Calculated properties

Within r2SCAN+rVV10 shifted to the HSE06 gap, trigonal RbCaBiI$_6$ [No. 149] is found to have a refractive index at 589 nm (across c) of 2.24 and a refractive index at 589 nm (along c) of 2.21. Within r2SCAN+U shifted to the HSE06 gap, monoclinic nickel ultraphosphate [No. 14] is found to have a refractive index at 589 nm (along b) of 1.58, a refractive index at 589 nm (nearly perpendicular to the ab plane) of 1.59 and a refractive index at 589 nm (at 5° from a) of 1.62. Within r2SCAN shifted to the HSE06 gap+SOC, orthorhombic Cs$_2$AgBi [No. 63] is found to have a refractive index at 589 nm (along a) of 2.90, a refractive index at 589 nm (along b) of 4.32 and a refractive index at 589 nm (along c) of 3.83. rhombohedral Ba$_2$PbB$_6$O$_{12}$ [No. 148] was studied in r2SCAN shifted to the HSE06 gap+SOC, where its refractive index at 589 nm (across c) equals 1.78 and its refractive index at 589 nm (along c) equals 1.70. Within r2SCAN+rVV10 shifted to the HSE06 gap, orthorhombic BiInS$_3$ [No. 40] is found to have a refractive index at 589 nm (along a) of 3.35, a refractive index at 589 nm (along b) of 3.39 and a refractive index at 589 nm (along c) of 3.22. Within r2SCAN+U shifted to the HSE06 gap, rhombohedral Na$_2$LiUCl$_6$ [No. 146] is found to have a refractive index at 589 nm (across c) of 1.74 and a refractive index at 589 nm (along c) of 1.73. Within r2SCAN shifted to the HSE06 gap+SOC, Bi2Se3 [C2/m] is found to have a refractive index at 589 nm (at 41° from a) of 4.24, a refractive index at 589 nm (along b) of 4.85 and a refractive index at 589 nm (at 47° from c) of 4.67. monoclinic Na$_2$PdH$_2$F$_8$ [No. 12] was studied in r2SCAN shifted to the HSE06 gap, where its refractive index at 589 nm (nearly perpendicular to the bc plane) equals 1.59, its refractive index at 589 nm (along b) equals 1.59 and its refractive index at 589 nm (at 6° from c) equals 1.61.